[rVV10] PtSnVSe6 (Cm, monoclinic): total magnetic moment per atom = 0.1 Bohr magnetons per atom
[r2SCAN+SOC] B1 InSe, sodium-on-indium substitution (Na_In), 1/16 substitution: substitution energy = -1.7 eV
[PET-OMat-S (machine-learned potential)] AlNiHf (P-62m, hexagonal), neutral hafnium monovacancy (V_Hf), 27 atoms per supercell, pure elements as reference: E_f = 3.0 eV
[TASK] SnIn2Se(1 1 0) surface (I-42d, tetragonal), 6.7 Å thick layer: calculated lowest direct bandgap = 0.900 eV
[r2SCAN+D3(BJ)] YHBrI (P63mc, hexagonal), two-dimensional structure, 2 layers thick: cleaving energy = 0.2 J/m²
[vdW-DF3-opt2] MgAg2GeS4 (I-4), (100) surface, 11.3 Å film (remark: doubtful: it includes the strain energy of another functional's geometry): surface energy σ = 0.7 J/m²
[MACE-MPA-0+D3(BJ) (machine-learned potential)] ordered MoSSe0.25Te0.75 (Cm, monoclinic), neutral tellurium on the sulfur site (Te_S) (site 2 of 4), 24 atoms per supercell, pure elements as reference: E_f = 1.2 eV
[GGA-PBEsol] TaHfSi(1 0 0) surface (P4/nmm, tetragonal), 11.3 Å thick layer: density of states within about 0.2 eV of the Fermi energy = 0.720 states/eV per atom